DFT results

wurtzite ZnO doped with Zr (2.08% of cation sites), charge-compensated by cation vacancies (2.08% of cation sites), zero stress, single Zn46ZrO48 SQS, homogeneous polarization switching via the nonpolar h-BN-like phase
functional: r2SCAN+rVV10
mean anion displacement relative to the cations: 1.168 Å
path-averaged effective charge of an anion: -1.99 e

NiAl (Pm-3m), Mn-C pair (Mn on Al's site and C off-centre on a vacant Ni site), CsCl type structure, 108-site supercell, 1.90 Å apart, on lattice sites 2.48 Å apart, sharing 3 host neighbours, C beside 1 Ni and 3 Al
functional: r2SCAN
change in relaxation volume upon pair formation: -1.2 Å^3
maximum displacement d_max of the host atoms: 0.24 Å
Mn Bader charge: 0.67 e
minimum Mn-Ni distance: 2.53 Å
distance of the manganese atom from its nominal lattice position: 0.11 Å
C Bader charge: -2.07 e

MoF6 adsorbate on a clean InP(110) substrate, undissociated, 0.68 molecules/nm²
functional: RPBE-D3//r2SCAN+rVV10
remark: the same calculation in r2SCAN+rVV10 missed its lab check
Ead (negative values indicate attraction to the surface): -0.68 eV

Al–CH3CH(CH2)CH3 bond cleavage in Al(CH3CH(CH2)CH3)F* to AlF* + CH3CH(CH2)CH3* on the Al-terminated (110) surface of D023-ZrAl3
functional: r2SCAN+rVV10//rev-vdW-DF2
remark: the same calculation in rev-vdW-DF2 missed its lab check
energy barrier for the surface reaction from the adsorbed initial state: 0.59 eV

gas-phase dissociation YCl2(NHtBu) → YCl(NHtBu) + Cl
functional: r2SCAN-D4//ωB97X-D3(BJ)
remark: not checked against measurements
bond cleavage energy at 0 K: 5.40 eV

hydroxylated monoclinic HfO2(-111), with 2.3 terminal OH and 2.3 bridging OH per nm², reaction O-H* + Si2H6 → O-SiH3* + SiH4 (first ligand exchange), 1.31 nm² cell
functional: r2SCAN+rVV10
ZPVE correction to ΔE‡ referenced to the adsorbed reactants: 0.00 eV
ΔE_ZPE of the TS, referenced to infinitely separated reactants: 0.06 eV
zero-point energy correction to the adsorption energy before reaction: 0.06 eV
ΔZPVE from isolated reactants to isolated products: -0.03 eV

α-cristobalite SiO2(101) with 4.9 single silanols per nm², band of the O-H stretch of OH bonded to Si (2 modes per cell) at the reacting site after the step O-SiMe3* + WF6 → O-WF5* + SiMe3F (earlier: SiMe3(NMe2) binds at O-H and loses NMe2 as HNMe2), 1.6 nm² cell
functional: PBEsol
remark: not checked against measurements; the product may have lower forms; rough, from few k-points
IIR per cell (in-plane, x + y): 170 km/mol

diamond-cubic Ge, Co interstitial, at the measured lattice, charge +1, spin 1, about Td symmetry, nucleus: Ge with 4 Ge at 2.44 to 2.45 Å, 4.98 Å from the atom with the most spin, mean of 4 alike
functional: r2SCAN on HSE06 geometries
∫(ρ↑ − ρ↓) dV over the atom's Voronoi cell: -0.002 electrons

pristine Mo(110), surface Mo atom (bonded to 10 Mo, and to Hf of the adsorbate; level with the adsorbate-free surface's top heavy atom; one of 2 alike) beside intact adsorbed HfCp(NMe2)3, θ = 0.89 nm⁻²
functional: r2SCAN+rVV10
remark: partly dissociated, with a bond stretched by over 18%
shortest Mo-Mo bond distance: 2.63 Å
longest Mo-Mo bond distance: 3.19 Å
distance from surface Mo to the bonded Hf atom of the adsorbate: 3.03 Å

amorphous In-Ga-Zn oxide (In:Ga:Zn = 1:3:6), O atom (bonded to 1 In, 1 Ga and 2 Zn at 1.94 to 2.27 Å), defect-free, quenched sample 5
functional: r2SCAN with semicore states
remark: such values missed their lab check; a learned potential made the glass
C_Q(¹⁷O): -2.54 MHz

wurtzite ZnO (P63mc), Ag on Zn's site next to a vacancy of O, net spin 0 μB at charge +1 and 1 μB at charge 0
functional: r2SCAN
remark: one charge is never the lowest (negative U)
generalised configuration coordinate offset ΔQ between the +1 and 0 charge states: 5.35 amu^½ Å
maximum atomic displacement between charge states +1 and 0: 0.36 Å

pristine Co(0001), W atom (in C4O4W; bonded to 4 C, and to 3 Co of the surface) of the adsorbed product of the step W(CO)5* → W(CO)4* + CO* (earlier: W(CO)6 dissociates at its bond to CO), θ = 1.19 nm⁻²
functional: r2SCAN+rVV10
remark: the product may have lower forms
shortest W–C bond length: 1.98 Å
d_max(W–C): 2.09 Å
minimum W–Co bond distance to the substrate: 2.53 Å
maximum bond length r_max(W–Co_surf): 2.60 Å
height h above the top non-H atom of the adsorbate-free slab: 2.1 Å

gaseous Cr(C9H10O)(CO)3 (C9H10O has SMILES CC1COc2ccccc21), of the crystal in space group C2/c, Z = 8 (primitive cell)
functional: rev-vdW-DF2
net dipole moment: 6.37 D
d_avg(Cr–C): 2.091 Å

rock salt AlN with P on 8.33% of the anion sites, fully relaxed Al48P4N44 supercell
functional: HSE06 on r2SCAN+rVV10 geometries
remark: not checked against measurements
valence band offset relative to the wurtzite phase (anion-aligned): 1.56 eV
ΔEc relative to wurtzite (anion-aligned): -0.29 eV

bare Ir(111), surface Ir atom (bonded to 9 Ir, and to Cl of the adsorbate; 0.1 Å above the adsorbate-free surface's top heavy atom; one of 2 alike) beside intact adsorbed NbCl5, coverage 0.98 per nm²
functional: PBEsol ΔSCF on r2SCAN+rVV10 geometries
remark: its lab check passed, but had no case like this
Ir 4f7/2 core-level binding energy (CLBE, Fermi-level reference, aligned to one measured peak): 60.64 eV
ΔEB(Ir 4f7/2) relative to the substrate line: -0.17 eV

strontium and silicon co-doped AlN, rocksalt phase, at 4.17% and 4.17% of the cation sites, respectively, fully relaxed, single Al44Sr2Si2N48 SQS
functional: r2SCAN+rVV10
CN_eff(N): 5.7
mean bond distance of N to its bonded neighbours: 2.026 Å

hexagonal La2O3 (P-3m1, #164), complex of O-site N and La-site Si, charge +3, spin 1/2, on the O site with 4 La at a mean 2.39 Å, about C1 symmetry, nucleus: O with 5 La at 2.41 to 2.99 Å, 3.13 Å from the atom with the most spin
functional: PBEsol on HSE06 geometries
¹⁷O A_iso: -5.46 MHz
axial component of the ¹⁷O hyperfine tensor, (A∥ − A_iso)/2: -6.19 MHz
oxygen-17 quadrupole coupling constant (QCC): 0.89 MHz
∫(ρ↑ − ρ↓) dV over the atom's Voronoi cell: 0.041 electrons

a-InGaZnO4 with 6.9 surface OH sites per nm², band of the In-O stretch of OH bonded to Al and In (mixed with the bend of OH bonded to Al and In; the lower in wavenumber of 2 such; one mode per cell) at the reacting site before the step O-H* + O-AlMe2* → (O)2AlMe* + CH4 (earlier: AlMe3 monomer binds at O-H and loses Me as CH4), A_cell = 1.2 nm²
functional: rev-vdW-DF2
remark: not checked against measurements; one small patch, and a learned potential made the glass; less sure, as it couples to atoms that were held
IR band intensity per simulation cell (electric field along the surface normal): 2.0 km/mol

protolysis AlH(CH3)2 + CH3CH(CH3)OH → AlH(CH3CH(CH3)O)(CH3) + CH4 (gas phase)
functional: PBE0-D3(BJ)//ωB97X-D3(BJ)
298 K reaction enthalpy: -140.2 kJ/mol

ordered Hf0.5Zr0.5O2 (Pc, #7), complex of O-site F and Zr-site La, polar orthorhombic phase, Hf and Zr in alternate (001) planes, charge -1, spin 1/2, on the O site with 1 Hf and 2 Zr at a mean 2.11 Å, about C1 symmetry, nucleus: Zr with 6 O at 2.11 to 2.42 Å and 1 F at 2.17 Å, with the most spin
functional: HSE06
remark: hardly checked against measurements for such a metal; this charge is never the stable one; the orbital term is left out, and may be large; the isotropic part lacks core polarization
Zr-91 spin-dipolar hyperfine constant A_dip (A∥ = A_iso + 2A_dip): -13.0 MHz

InMe3 adsorbed on β-Si3N4(0001) with 6.0 Cl and 6.0 NH per nm², undissociated, 0.67 molecules/nm²
functional: rev-vdW-DF2//r2SCAN+rVV10
remark: not checked against measurements; at best metastable, as a reacted form is lower in r2SCAN+rVV10
Ead (negative values indicate attraction to the surface): -0.37 eV

sigma-5 (210)[001] symmetric tilt grain boundary in fcc Rh with Zr impurity, solute on the Rh site 1.8 Å away from the interface plane, boundary area of 0.81 nm² per solute atom
functional: r2SCAN
remark: this method missed its lab check
segregation energy ΔE_seg from a bulk Rh substitutional site (negative if bound): -0.63 eV

AlOs (Pm-3m, #221), Re diffusion via vacancies, begun from Re on an Os site and an Os vacancy, lowest pair configuration with Re relocated to an Al site
functional: r2SCAN
remark: this method missed its lab check; an upper bound
extrinsic diffusion activation energy (fixed vacancy concentration): 2.74 eV

silicon (100) surface in the 2×1 reconstruction with one hydrogen atom at each end of every dimer, etch step (*Si)2(*SiH)CF + HF(g) → (*Si)2CHF + *SiHF (HF breaking the C-Si dimer bond; C in place of the reacting Si atom), 1.18 nm² slab model
functional: rev-vdW-DF2//r2SCAN+rVV10
remark: not checked against measurements
initial-state adsorption energy Ead (negative for binding): -0.36 eV